Computed values

[r2SCAN] Se₄SnZn₂ (space group P-42m), neutral Znᵢ, 28 atoms/cell: largest shift of a host atom = 0.278 Å
[r2SCAN] Cd2SSe (space group R3m), neutral H interstitial, 48-atom cell: largest shift of a host atom = 0.908 Å
[r2SCAN] PtCu8 (space group I4/mmm), neutral O interstitial, 27-atom cell: largest shift of a host atom = 0.180 Å
[r2SCAN] GaNSc₂Zr (space group P4/mmm), neutral Zrᵢ, 30 atoms/cell: largest shift of a host atom = 1.057 Å